DFT results

Compound	Space group	Case	Method	Result
Ga1 Na1 O8 W2	#164	-	PET-OMAD-S (machine-learned potential)	elastic constant C44 18.41 GPa; Poisson's ratio (Voigt–Reuss–Hill average) 0.291; longitudinal wave speed cL in a polycrystal 3.916 km/s; polycrystalline shear wave velocity 2.124 km/s; θD^el 288.0 K
Au1 Pd1 Tl1 Zr1	#216	-	r²SCAN	elastic constant C44 54.06 GPa; Poisson's ratio (Voigt–Reuss–Hill average) 0.442
Ag1 La2 Li1 O2 Se2	#115	-	MACE-MPA-0 (machine-learned potential)	elastic constant C44 28.31 GPa; Poisson's ratio (Voigt–Reuss–Hill average) 0.294; longitudinal wave speed cL in a polycrystal 4.307 km/s; polycrystalline shear wave velocity 2.326 km/s; θD^el 286.6 K
As1 Cr1 Ir5	#123	-	PET-OMat-S (machine-learned potential)	elastic constant C44 132.5 GPa; Poisson's ratio (Voigt–Reuss–Hill average) 0.277; longitudinal wave speed cL in a polycrystal 4.846 km/s; polycrystalline shear wave velocity 2.690 km/s; θD^el 361.4 K
As2 Hf1 Mg1 Ti2	#107	-	GGA-PBEsol	elastic constant C44 48.47 GPa; Poisson's ratio (Voigt–Reuss–Hill average) 0.333; longitudinal wave speed cL in a polycrystal 4.896 km/s; polycrystalline shear wave velocity 2.450 km/s; θD^el 316.7 K
Cu3 Mo1 Se4	#215	-	HSE	elastic constant C44 17.85 GPa
Mo3 Nb4 Ru2	#164	-	PET-OMat-S (machine-learned potential)	elastic constant C44 102.2 GPa; Poisson's ratio (Voigt–Reuss–Hill average) 0.327; longitudinal wave speed cL in a polycrystal 5.951 km/s; polycrystalline shear wave velocity 3.017 km/s; θD^el 396.1 K
Fe2 Pt1 Rh5	#139	-	PET-OMat-S (machine-learned potential)	elastic constant C44 146.7 GPa; Poisson's ratio (Voigt–Reuss–Hill average) 0.099; longitudinal wave speed cL in a polycrystal 4.394 km/s; polycrystalline shear wave velocity 2.931 km/s; θD^el 396.8 K
O1 S2 Y2	#129	-	rVV10	elastic constant C44 0.33 GPa; Poisson's ratio (Voigt–Reuss–Hill average) 0.400
Pt1 Se6 Sn2	#164	in the Sn2PtS6 lattice	rev-vdW-DF2	elastic constant C44 22.32 GPa; Poisson's ratio (Voigt–Reuss–Hill average) 0.336
Cd1 Co1 O1 S1	#129	-	CHGNet 0.3.0 (machine-learned potential)	elastic constant C44 8.29 GPa; Poisson's ratio (Voigt–Reuss–Hill average) 0.355; longitudinal wave speed cL in a polycrystal 3.426 km/s; polycrystalline shear wave velocity 1.625 km/s; θD^el 210.4 K
Be2 Hg2 Mg1 S5	#119	-	PET-OMat-S (machine-learned potential)	elastic constant C44 28.38 GPa; Poisson's ratio (Voigt–Reuss–Hill average) 0.323; longitudinal wave speed cL in a polycrystal 4.502 km/s; polycrystalline shear wave velocity 2.300 km/s; θD^el 280.0 K